DFT results

When Au2AgSn (Amm2, no. 38) (+4.5% uniaxial strain along [001]) is calculated with r²SCAN+D3(BJ), the N(E) within ~0.2 eV of EF is 0.258 states/eV per atom and the uniaxial stress σ (positive in tension) is 0.974 GPa.
We ran r²SCAN on Sn3Pb3Si2 (Pmm2) (at 0.5 GPa) and found that its N(E) within ~0.2 eV of EF is 0.156 states/eV per atom.
We ran r²SCAN on Fe5Co3Pd2 (P4/mmm, no. 123) and found that its N(E) within ~0.2 eV of EF is 0.497 states/eV per atom, its spin polarization near the Fermi level is -52.28 % and its largest local magnetic moment (spin contribution) is 3.239 μB.
We ran GGA-PBEsol on bcc Nb and found that its N(E) within ~0.2 eV of EF is 1.466 states/eV per atom and its ⟨vF⟩ is 5.799 10⁵ m/s.
We ran GGA-PBEsol on RuCoPdNi (Pmmm, no. 47) and found that its N(E) within ~0.2 eV of EF is 1.403 states/eV per atom, its spin polarization near the Fermi level is -15.17 % and its largest local magnetic moment (spin contribution) is 1.849 μB.
When AgGaOS (R3m, no. 160) is calculated with GGA-PBE, the N(E) within ~0.2 eV of EF is 0.109 states/eV per atom.
We ran DFT-LDA on CaCu5-type LaNi5 (+1% biaxial strain in the (0001) plane, other dimensions held) and found that its N(E) within ~0.2 eV of EF is 1.022 states/eV per atom, its spin polarization near the Fermi level is -24.66 %, its largest local magnetic moment (spin contribution) is 0.288 μB, its strain energy is 3.213 meV/atom and its mean biaxial stress (tension positive) is 3.668 GPa.
We ran GGA-PBEsol on LaScSn (I4/mmm, no. 139) and found that its N(E) within ~0.2 eV of EF is 1.498 states/eV per atom, its Voigt–Reuss–Hill shear modulus is 21.38 GPa, its isotropic Young's modulus in the Voigt–Reuss–Hill (VRH) scheme is 57.26 GPa, its c11 is 86.02 GPa, its c12 is 48.35 GPa and its c13 is 37.06 GPa.
When ScNbH2 (Pmmm, no. 47) (+2.4% biaxial strain in the (100) plane) is calculated with GGA-PBEsol, the N(E) within ~0.2 eV of EF is 0.465 states/eV per atom.
When Co3NiB2 (Fmm2) (-0.75% uniaxial strain along [010]) is calculated with vdW-DF-cx, the N(E) within ~0.2 eV of EF is 1.233 states/eV per atom, the spin polarization near the Fermi level is -51.08 % and the largest local magnetic moment (spin contribution) is 0.793 μB.
We ran DFT-LDA on CoNi2RuSi4 (Pm) (at 6 GPa) and found that its N(E) within ~0.2 eV of EF is 0.474 states/eV per atom and its largest local magnetic moment (spin contribution) is 0.000 μB.
We ran PBE+D3 on simple cubic Si and found that its N(E) within ~0.2 eV of EF is 0.419 states/eV per atom.